Computed values

According to PBEsol, hexagonal MoCo$_{2}$ (space group No. 194) has an elastic constant C33 of 531.8 GPa, an elastic constant C44 of 106.5 GPa, a Poisson's ratio (Hill average) of 0.299, a longitudinal speed of sound in a polycrystal of 6.881 km/s, a transverse speed of sound in a polycrystal of 3.685 km/s and an elastic Debye temperature of 541.8 K. At the PBEsol level, La2Sc3 (space group R-3m) shows an elastic constant C33 of 83.50 GPa, an elastic constant C44 of 28.66 GPa, a Poisson's ratio (Hill average) of 0.229, a longitudinal speed of sound in a polycrystal of 3.945 km/s, a transverse speed of sound in a polycrystal of 2.338 km/s and an elastic Debye temperature of 256.4 K. According to PBEsol, PdPtGe (space group P3m1) has an elastic constant C33 of 156.9 GPa, an elastic constant C44 of 67.63 GPa, a Poisson's ratio (Hill average) of 0.360, a longitudinal speed of sound in a polycrystal of 4.201 km/s, a transverse speed of sound in a polycrystal of 1.966 km/s and an elastic Debye temperature of 263.0 K. At the PBEsol level, Sc5PSe4 (space group I4/m) shows an elastic constant C33 of 219.5 GPa, an elastic constant C44 of 34.05 GPa, a Poisson's ratio (Hill average) of 0.271, a longitudinal speed of sound in a polycrystal of 5.615 km/s, a transverse speed of sound in a polycrystal of 3.147 km/s and an elastic Debye temperature of 388.3 K.